Simulation summary

Crystal	System	Theory	Remark	Mean ICOHP of the intact back bonds to N before the modification (surface Si bonded to 1 Cl of the added atoms) [eV]	Mean ICOHP of the intact back bonds to N after the modification (surface Si bonded to 1 Cl of the added atoms) [eV]
Cl-exchanged β-Si₃N₄(0001) (initially 6.0 OH and 6.0 NH per nm², 0.7 OH per nm² replaced by Cl)	1.50 nm^2 surface supercell	r²SCAN+rVV10	from a provisional projection; the starting surface has a lower form	-8.18	-8.20